Within PBEsol, Zr2NiGa (#123) is found to have an electronic density of states near the Fermi level (within about 0.2 eV) of 0.873 states/eV per atom and a ⟨vF⟩ of 2.957 10⁵ m/s. CoCu3 (#221) (spin-parallel state) was studied in LDA, where its magnetic moment per atom equals 0.3 μB/atom. Zr4Pt7Ge6 (#229) (pressure: 2.5 GPa) was studied in r2SCAN, where its lattice parameter a equals 8.279 Å, its density ρ equals 12.68 g cm⁻³, its mean NN distance equals 2.665 Å, its distance from zirconium to the closest atom in its first coordination shell equals 2.927 Å, its first-shell Zr bond distance (max.) equals 2.971 Å and its volume change equals -1.347 %. Within LDA, LaY2RhPd2Al3 (Amm2) (on the lattice of LaY2RhPd2Sn3) is found to have an electronic density of states near the Fermi level (within about 0.2 eV) of 0.723 states/eV per atom. Within r2SCAN, ZnPb2SnS4 (C2/m) (remark: doubtful: it relaxed to a cell whose proportions differ from the given one's by over 8%) is found to have a bulk modulus B0 of 30 GPa. Within PBEsol+SOC, KMnBiCl6 (P312) is found to have a maximum local spin moment of 4.402 Bohr magnetons and a maximum absolute m_orb over all atomic sites of 0.004 Bohr magnetons. Within HSE06+D3, Si2HCl5 (#14) is found to have a calculated lowest direct band-gap energy E_dir of 6.192 eV. Ta6Mo (I4/mmm) (-4.5% biaxial strain in the (110) plane) was studied in r2SCAN, where its strain perpendicular to the (110) plane equals 5.359 %. Sc5RhAu4 (P4/mmm) was studied in SCAN+rVV10, where its volume per atom equals 18 A^3/atom. Co3Au3Ag2 (#6) (with the lattice vectors of Co3Au3In2) was studied in r2SCAN, where its electronic density of states near the Fermi level (within about 0.4 eV) equals 0.520 states/eV per atom and its maximum local spin moment equals 2.095 Bohr magnetons. SnZrBr6 (C2/m) was studied in TASK, where its calculated band gap equals 2.6 eV. Within LDA, GaBr2I (#12) is found to have a calculated band gap of 1.8 eV.